First-principles data

| Crystal | Symmetry | Functional | Net moment [μB/atom] |
|---|---|---|---|
| hexagonal Ga2GeO5 | P6/m | r2SCAN meta-GGA | 0.0 |